DFT results

We ran RPBE//r²SCAN+rVV10 on the ligand transfer O* + BBr3 → O-BBr2* + Br*, which hands Br to a top Si atom (originally bonded to 4 O) on amorphous SiO2 with 1.4 free OH per nm² (1.45 nm² cell) (remark: not checked against measurements; one patch of a glass that a learned potential made; the site is in a strained three-membered ring; the surface is metastable, as it has a lower form) and found that its activation barrier (from the adsorbed state) is 0.51 eV, its transition-state energy (relative to the separated reactants) is 0.72 eV, its reverse barrier is 1.33 eV and its overall barrier (largest rise from any state to a later one) is 0.72 eV.
When the reaction O-H* + WCl5 → O-WCl4* + HCl (first ligand exchange) on monoclinic HfO2(-111) ALD starting surface with 2.3 terminal hydroxyls and 2.3 bridging hydroxyls (OH) per nm² (1.31 nm² cell) is calculated with rev-vdW-DF2//r²SCAN+rVV10 (remark: r2SCAN+rVV10 missed its lab check on barriers; a higher saddle may lie on the way; other bonds change too), the activation barrier (from the adsorbed state) is 1.46 eV.
We ran HSE06-D3(BJ)//r²SCAN+rVV10 on the reaction PHC(CH3)3* → PH* + H* + CH2C(CH3)2(g) (β-hydride elimination; the group's β H atom goes to a surface As atom that is bonded to its site) at two bonded surface atoms (Al-PHC(CH3)3 and As-H) on otherwise clean AlAs(110) surface (1.36 nm² cell) (remark: not checked against measurements; a lower path may exist; its electronic state is in doubt) and found that its activation barrier is 3.15 eV and its reverse barrier (from the adsorbed products) is 0.79 eV.
When the etch step *TiF + HCl(g) → *TiF-Cl + H (on 1 O), where Cl is shared with Ti (HCl splitting its H-Cl bond) on fluorinated TiO2(101) (anatase) bearing 5.2 terminal F/nm² and 5.2 bridging F/nm² (at a site with one Ti that starts bonded to O at 1.86, O at 1.93, O at 1.93, O at 1.96, O at 2.00 and F at 1.98 Å, 1.16 nm² cell) is calculated with RPBE//r²SCAN+rVV10 (remark: not checked against measurements; a lower path may exist), the activation barrier (from the adsorbed state) is 2.45 eV, the transition-state energy (relative to the separated reactants) is 2.53 eV, the reverse barrier is 0.47 eV and the overall barrier (largest rise from any state to a later one) is 2.53 eV.
When the etch step (*Ge)(*Si)SiF2 + HF(g) + H2O(g) → (*Ge)SiF3 + *SiH + H2O(g) (HF breaking the Si-Si back bond, with H2O as the proton's relay; once the site has reacted with 1 HF) on H-terminated Si0.5Ge0.5(100)-(2×1) with one H per dimer atom (at the Si that starts bonded to F at 1.60, F at 1.61, Si at 2.35 and Ge at 2.39 Å, whose 2.35 Å bond breaks, 1.22 nm² cell) is calculated with HSE06-D3(BJ)//r²SCAN+rVV10 (remark: r2SCAN+rVV10 missed its lab check on barriers; a lower path may exist; one random arrangement of the alloy), the activation barrier (from the adsorbed state) is 1.36 eV, the transition-state energy (relative to the separated reactants) is 0.62 eV and the reverse barrier (from the adsorbed products) is 1.80 eV.
We ran HSE06-D3(BJ)//r²SCAN+rVV10 on the reaction GeH4(g) + NH2* → NH(GeH3)* + H2(g) (exchange with a surface group; the molecule's Ge atom gives one of its own H atoms to the leaving group, and takes the surface's) at a surface Al atom on otherwise clean AlN(10-10) surface (a neighbouring N bears H, 1.23 nm² cell) (remark: not checked against measurements; a lower path may exist; the reference surface relaxed to a lower form; the surface rearranged as it relaxed) and found that its activation barrier (from an intermediate) is 3.58 eV, its transition-state energy (relative to the separated reactants) is 2.27 eV and its reverse barrier (from the adsorbed products) is 2.40 eV.
When the reaction PH2C(CH3)3(g) → PHC(CH3)3* + H* (dissociative adsorption; PHC(CH3)3 goes to the In atom and H to the P atom) at two bonded surface atoms (bare In and bare P) on clean (111)A surface of InP with 2×2 reconstruction (1.80 nm² cell) is calculated with HSE06-D3(BJ)//r²SCAN+rVV10 (remark: r2SCAN+rVV10 missed its lab check on barriers), the activation barrier (from the adsorbed state) is 1.16 eV, the transition-state energy (relative to the separated reactants) is 0.18 eV and the reverse barrier is 1.05 eV.
When the reaction O-H* + O-SiH3* → (O)2SiH2* + H2 (later ligand exchange; following O-H* + SiH3(NiPr2) → O-SiH3* + HNiPr2; the grafted Si is bonded to one O of the surface) on 2×1-reconstructed silicon (100) surface with each dimer capped by one OH and one H, every OH at the same end along the row (1.18 nm² cell) is calculated with HSE06-D3(BJ)//r²SCAN+rVV10 with a ωB97M-V cluster correction (remark: r2SCAN+rVV10 missed its lab check on barriers; may be largely strain), the activation barrier is 1.76 eV and the reverse barrier (from the adsorbed products) is 2.39 eV.
We ran HSE06-D3(BJ)//r²SCAN+rVV10 on the reaction H(g) + CH3* → CH4(g) (abstraction by a radical) at a surface C atom on diamond(001)-2×1, otherwise covered with H (a neighbouring C bears H, 1.01 nm² cell) (remark: r2SCAN+rVV10 missed its lab check on barriers) and found that its activation barrier (from the adsorbed state) is 1.32 eV, its transition-state energy (relative to the separated reactants) is 1.32 eV, its reverse barrier (from the adsorbed products) is 2.17 eV and its overall barrier (largest rise from any state to a later one, desorption included) is 1.32 eV.
When the etch step *TiF3 + HF(g) → *TiF3-F + H (on 1 O), where F is shared with Ti, Sr and Sr (HF splitting its H-F bond; once the site has reacted with 3 HF) on bare (001) face of tetragonal-phase SrTiO3, terminated by a TiO2 plane (1.21 nm² cell) is calculated with RPBE//r²SCAN+rVV10 (remark: not checked against measurements), the activation barrier (from an intermediate) is 0.49 eV and the transition-state energy (relative to the separated reactants) is -0.11 eV.
When the reaction Ge-H* + InMe3 → Ge-InMe2* + CH4 (ligand exchange on a hydrogen-ended surface) on H-terminated Ge(111) with one H per top-layer Ge atom (1.25 nm² cell) is calculated with rev-vdW-DF2//r²SCAN+rVV10 (remark: not checked against measurements), the activation barrier (from the adsorbed state) is 0.85 eV, the transition-state energy (relative to the separated reactants) is 0.45 eV, the reverse barrier (from the adsorbed products) is 2.02 eV and the overall barrier (largest rise from any state to a later one, desorption included) is 0.85 eV.
We ran RPBE//r²SCAN+rVV10 on the reaction Si2Cl6 → SiCl3* + SiCl3* (dissociative adsorption; SiCl3 = trichlorosilyl) on wurtzite-structured ZnO(10-10) with no adsorbates (1.34 nm² cell) (remark: r2SCAN+rVV10 missed its lab check on barriers) and found that its activation barrier (from the adsorbed state) is 0.31 eV, its transition-state energy (relative to the separated reactants) is 0.88 eV, its reverse barrier is 1.77 eV and its overall barrier (largest rise from any state to a later one) is 0.88 eV.